According to transition-state theory on rev-vdW-DF2//r²SCAN+rVV10 (no better than guessing on published processes), the initial uptake of MoCl5 after the inhibitor iodoethane (100 Pa; a layer with a one-molecule gap in each cell wherever it stays) on adsorbate-free W(110) against non-crystalline Si3N4 with 4.3 NH2 and 4.3 NH per square nanometre (precursor at 10 Pa) (remark: this method missed its lab check on sticking probabilities; first steps on ideal surfaces, not a film's selectivity; one patch of a glass that a learned potential made; the limits are for a further step that takes 1 s or no time; the slab has a lower form; this approach missed its lab check on selectivity; uptake on Si3N4 may be too high; uptake on W(110) may be too high) has a lower limit of log10 of the uptake-rate ratio W(110)/Si3N4 at 550 °C of 0.4 and an upper bound on log10 of the uptake-rate ratio, W(110) to Si3N4, at 550 °C of 1.4.